{"compound": "Ga4AuSe7", "space_group": "Pmn21, no. 31", "method": "r²SCAN+rVV10", "distance between the nearest gallium and selenium atoms [angstrom]": 2.36, "distance between the nearest gold and selenium atoms [angstrom]": 2.46}
{"compound": "Rb4Br3F", "space_group": "P2/c, no. 13", "method": "r2SCAN meta-GGA", "r2SCAN gap without SOC [eV]": 4.78}
{"compound": "IrRhBaAs2", "space_group": "I-4m2, no. 119", "method": "r2SCAN meta-GGA", "distance between the nearest iridium and arsenic atoms [angstrom]": 2.45, "distance between the nearest rhodium and arsenic atoms [angstrom]": 2.45, "distance between the nearest barium and arsenic atoms [angstrom]": 3.43}
{"compound": "ScRh4CuGa2", "space_group": "P4/mmm", "method": "r2SCAN meta-GGA", "scandium 3d density of states at the Fermi energy per eV per scandium atom": 0.17, "rhodium 4d density of states at the Fermi energy per eV per rhodium atom": 0.51, "copper 3d density of states at the Fermi energy per eV per copper atom": 0.27, "gallium 4s density of states at the Fermi energy per eV per gallium atom": 0.018, "gallium 4p density of states at the Fermi energy per eV per gallium atom": 0.14}